1. amorphous In-Ga-O with In:Ga = 3:1, In atom (with a share of the trapped electrons; neighbours O at 2.11, 2.20, 2.24 and 2.31 Å; nearest metal In at 2.71 Å; 4.65 Å from the defect) at an O vacancy holding one H (charge -1; as H on metal; the missing O was bonded to 2 In and 2 Ga; nearest metals Ga at 2.0 Å, In at 2.2 Å, In at 2.4 Å, Ga at 2.5 Å and Ga at 3.3 Å): DFT (r2SCAN) (remark: not checked against measurements; a learned potential made the glass; it may ionize in a larger cell; metals trap two of the electrons, and in HSE06 such forms are almost never as stable as charge +1; includes a lasting rearrangement of the glass; without the cell's charged background, about 0.2 eV higher per unit of positive charge; with the core hole its sign may differ) initial-state In 1s binding-energy shift (relative to its element's mean in the defect-free film) -0.15 eV, initial-state In 1s binding-energy shift (relative to the same atom without the defect) -0.35 eV
2. amorphous Ta2O5 with 4.7 OH per nm², reaction O-H* + Hf(NMe2)4 → O-Hf(NMe2)3* + HNMe2 (Hf(NMe2)4 = tetrakis(dimethylamido)hafnium) at a full inhibitor layer of acetylacetone (enol) (bound by Hacac + OH* → C5H7O2* + H2O; 3.1 per nm²), less one molecule per cell,, 1.27 nm² cell: r2SCAN+rVV10 (remark: not checked against measurements; one patch of a glass that a learned potential made; other bonds change too; the slab has a lower form) transition-state energy (relative to the separated reactants) -2.23 eV, reaction energy (from the separated reactants to the adsorbed products) -2.75 eV, reaction energy (from the separated reactants to the separated products) -1.93 eV
3. added Ca atom in a-AlN, q = +2, ensemble mean over amorphous models, lowest-energy site in each: DFT (r2SCAN) (remark: a learned potential made the glass) Bader charge of Ca 1.48 e, net spin moment 0 μB
4. zinc-blende gallium phosphide (space group No. 216), vacancy on the Ga sublattice, q = -2, S = 1/2, approximately C_3v symmetry: PBEsol on HSE06 geometries net spin on all the Ga atoms 0.12 electrons, net spin on all the P atoms 0.89 electrons